Simulation summary

BiBSe3O9 in P21/c, no. 14 was studied in r²SCAN, where its E_f equals -1.22 eV/atom. Within r2SCAN+U, K2UCl5 in Pnma is found to have an E_f of -2.31 eV/atom. Ag2PtSc3 in Cmmm, no. 65 was studied in r²SCAN, where its E_f equals -0.64 eV/atom. Within r²SCAN, huntite-type LuAl3B4O12 is found to have an E_f of -3.07 eV/atom. Within r²SCAN, Sc3AuO6 in P-1, no. 2 is found to have an E_f of -2.92 eV/atom. Within r2SCAN+rVV10, PaLa2NaS6 in R3, no. 146 is found to have an E_f of -2.08 eV/atom. Cd(IO3)2 in P212121 was studied in r2SCAN+rVV10, where its E_f equals -0.65 eV/atom. Within r²SCAN, Na2ReH9 in Pnma is found to have an E_f of -0.28 eV/atom. Within r²SCAN, AuCuCa3 in C2/m, no. 12 is found to have an E_f of -0.38 eV/atom. Mo2P4O15 in P21 was studied in r2SCAN+U, where its E_f equals -2.28 eV/atom. Within r2SCAN+rVV10, C14H6Br4F4I2N6 in P-1 is found to have an E_f of -0.16 eV/atom. Ta2SrTl2O7 in I4/mmm, no. 139 was studied in r²SCAN, where its E_f equals -2.66 eV/atom. Ca5LaS6 in C2/m was studied in r²SCAN, where its E_f equals -2.42 eV/atom. Within r²SCAN, Ag8Mg3 in C2/m, no. 12 is found to have an E_f of -0.14 eV/atom. Within r2SCAN+rVV10, EuCl4 in C2/m, no. 12 is found to have an E_f of -1.84 eV/atom. Bi2Pd9Zr in P4/mmm, no. 123 was studied in r²SCAN, where its E_f equals -0.42 eV/atom.